{"formula": "Mo3Zn2N", "sg": "P4132, No. 213", "case": "(001) surface plane, 5.0 Å slab", "xc": "r2SCAN", "calculated band gap [eV]": 0.00}